DFT results

With PBEsol on HSE06 bands with spin–orbit coupling, we obtain for LiCa2NTe in P4/mmm a directionally averaged electron mobility at 300 K of 125.0 cm²/(V s), an electron mobility in the ab plane at 300 K of 101.1 cm²/(V s), a c-axis electron mobility μn (300 K) of 172.9 cm²/(V s), an orientation-averaged mobility of holes at 300 K of 68.27 cm²/(V s), a hole drift mobility μp (⊥ c, T = 300 K) of 85.93 cm²/(V s) and a c-axis hole mobility at 300 K of 32.95 cm²/(V s). Calculations on AlPS4 in #82 with PBEsol on HSE06 bands with spin–orbit coupling yield a directionally averaged electron mobility at 300 K of 37.81 cm²/(V s), an electron mobility in the ab plane at 300 K of 30.72 cm²/(V s), a c-axis electron mobility μn (300 K) of 52.01 cm²/(V s), an orientation-averaged mobility of holes at 300 K of 16.01 cm²/(V s), a hole drift mobility μp (⊥ c, T = 300 K) of 15.16 cm²/(V s) and a c-axis hole mobility at 300 K of 17.72 cm²/(V s). Calculations on ordered Sc0.25Al0.75N in #156 (biaxially strained by -1% in the (0001) plane) with PBEsol on HSE06 bands with spin–orbit coupling yield a directionally averaged electron mobility at 300 K of 40.58 cm²/(V s), an average electron mobility μe parallel to the strain plane at 300 K of 60.74 cm²/(V s), an electron drift mobility at 300 K, perpendicular to the strain plane of 0.256 cm²/(V s), an orientation-averaged mobility of holes at 300 K of 54.77 cm²/(V s), a mean μp within the strained plane at T = 300 K of 52.98 cm²/(V s) and a 300 K hole mobility in the direction normal to the strained plane of 58.34 cm²/(V s). Calculations on InO in I4/mmm (at 2 GPa) with PBEsol on HSE06 bands with spin–orbit coupling yield a directionally averaged electron mobility at 300 K of 728.5 cm²/(V s), an electron mobility in the ab plane at 300 K of 507.6 cm²/(V s), a c-axis electron mobility μn (300 K) of 1170 cm²/(V s), an orientation-averaged mobility of holes at 300 K of 83.59 cm²/(V s), a hole drift mobility μp (⊥ c, T = 300 K) of 8.590 cm²/(V s) and a c-axis hole mobility at 300 K of 233.6 cm²/(V s).